Computed values

Q: What does r2SCAN+rVV10 give for Ca2YbAsCl3 [P4/mmm]?
A: The conduction-band effective mass is 0.38 m0.

Q: What does DFT-r2SCAN give for orthorhombic BaNi2Zn [Pmma, #51]?
A: The principal EFG component V_zz at the Ba site is -1.84 ×10²¹ V/m², the η of the EFG at Ba is 0.86, the absolute value of the nuclear quadrupole coupling constant of barium is 10.5 MHz, the Ba NQR frequency ν_NQR (highest line) is 5.88 MHz, the principal EFG component V_zz at the Zn site is -6.08 ×10²¹ V/m² and the η of the EFG at Zn is 0.77.

Task: estimate the DFT-r2SCAN result for monoclinic Rb2KTlF6 [C2/m, #12].
Answer: calculated VBM–CBM gap 4.51 eV

Task: estimate the DFT-r2SCAN result for Ca5Pt2Ga [I4/mcm].
Answer: width of the photon-energy range with hyperbolic dispersion 0.00 eV and average interband ε₂ between 800 and 2500 nm 33